Computed values

According to PBE with independent particles and HSE06's gap, where absorption reaches 1 per μm, K3PrS3 (R3c) (gap: HSE06, wavelength: 589, thickness: 500) (remark: by direct transitions alone, 0.15 eV above the indirect gap) has a photon energy at which absorption reaches 1 per μm of 3.27 eV.
According to r2SCAN+rVV10 with independent particles and HSE06's gap, where absorption reaches 1 per μm, the cadmium arsenide CdAs (P42/mnm, no. 136) (gap: HSE06, wavelength: 589, thickness: 500) has a photon energy at which absorption reaches 1 per μm of 0.52 eV.
At the r2SCAN+rVV10 with independent particles and HSE06's gap, where absorption reaches 1 per μm level, the thallium lutetium fluoride TlLuF6 (P-6, no. 174) (gap: HSE06, wavelength: 589, thickness: 500) shows a photon energy at which absorption reaches 1 per μm of 5.60 eV.
At the r2SCAN with independent particles and r2SCAN's gap, where absorption reaches 1 per μm level, La2Mn3O3P3Y (Pmmn, no. 59) (gap: own, wavelength: 589, thickness: 500) (remark: by direct transitions alone, 0.34 eV above the indirect gap) shows a photon energy at which absorption reaches 1 per μm of 1.20 eV.